Formula & Symmetry & Theory & L* value & a* (CIELAB colour) & b* & C* \\
\hline
MgPd2Bi & P4/mmm, no. 123 & r2SCAN & 83 & 0.00 & 7 & 7 \\
Pt6ZnAl & P4/mmm & r2SCAN & 83 & -5 & -2 & 6 \\
NiRh2Te2 & Ibam, no. 72 & r2SCAN & 80 & 0.00 & 0.00 & 0.00 \\
Ca2YCu2Al7 & R-3m, no. 166 & r2SCAN & 81 & 0.00 & -2 & 2 \\